Crystal; Symmetry; Theory; d_min(O–first shell) [Å]; First-shell O bond distance (max.) [Å]
V3CrO8; C2/m; DFT-PBE; 1.888; 1.963
Si2CO6; C2; DFT-PBE; 1.396; 1.623
GeSiO4; P2; DFT-r2SCAN; 1.616; 1.742
B-phase VO2; -; DFT-PBEsol; 1.701; 2.235